DFT results

[r2SCAN+rVV10] clean bixbyite Y₂O₃(111), ligand transfer O* + Hhfac → O-H* + hfac*, which hands hfac to a top Y atom (originally bonded to 5 O), surface area of 1.94 nm² per cell: r(O–Y) for the newly formed bond, product = 2.62 Å, r(H–O) for the newly formed bond, product = 0.96 Å